Simulation summary

Crystal & Space group & System & expt. & Theory & Remark & Result \\
\hline
K2Na2MgZn3P4 & Fmm2 & - & - & hybrid DFT (HSE06) & - & calculated smallest direct gap 1.606 eV \\
KAs4O6I & No. 191 & - & - & hybrid DFT (HSE06) & - & calculated smallest direct gap 4.133 eV \\
Ag2CdGeS2Se2 & No. 42 & constrained to the Ag2CdSiS2Se2 lattice & - & hybrid DFT (HSE06) & - & calculated smallest direct gap 1.247 eV \\
Sr2ZnO3 & Pnma & +1% biaxial strain in the (100) plane & - & PBE0 & - & calculated smallest direct gap 4.941 eV \\
AuCu2VSe4 & No. 111 & constrained to the AgCu2VSe4 lattice & - & mBJ & - & calculated smallest direct gap 1.168 eV \\
CdZn2S3 & No. 9 & under 2 GPa & - & hybrid DFT (HSE06) & - & calculated smallest direct gap 2.876 eV \\
ordered Al0.6Ga0.4Sb0.4As0.6 & No. 8 & biaxially strained by +1% in the (001) plane & - & hybrid DFT (HSE06) & - & calculated smallest direct gap 1.680 eV; energy relative to the unstrained cell 1.946 meV/atom; mean in-plane stress, positive in tension 1.222 GPa \\
AcHgO6I & No. 149 & - & - & hybrid DFT (HSE06) & - & calculated smallest direct gap 3.187 eV \\
MgHfF6 & No. 225 & - & - & DFT-LDA & - & calculated smallest direct gap 7.419 eV \\
ordered Zn0.5Cd0.5P2 & No. 7 & sheared by +4.5% between the [010] and [001] axes & - & hybrid DFT (HSE06) & - & calculated smallest direct gap 2.468 eV \\
SnPtS4 & No. 164 & - & - & SCAN0 & - & calculated smallest direct gap 3.106 eV \\
Al3PAs2 & Imm2 & at 2 GPa & - & DFT-LDA & - & calculated smallest direct gap 1.409 eV \\
SrOBr & No. 12 & - & - & DFT-LDA & - & calculated smallest direct gap 2.858 eV \\
Ge4SSeTe2 & R3m & at 4.5 GPa & - & DFT (PBEsol) & doubtful: the gap is so narrow that the bands may be crossed or inverted & calculated smallest direct gap 0.104 eV \\
In4GaAs5 & Imm2 & -3% uniaxial strain along [100] & Ga0.2In0.8As (alloy, F-43m): band gap 0.51 eV (film, 300 K, direct; epitaxial single crystal on (100) GaAs, n = 1e17-1e18 cm-3, electroreflectance) & DFT (r2SCAN) & doubtful: the gap is so narrow that the bands may be crossed or inverted & calculated smallest direct gap 0.042 eV \\
Cu2SiO3 & No. 36 & biaxially strained by -1.6% in the (100) plane & - & mBEEF & - & calculated smallest direct gap 1.620 eV \\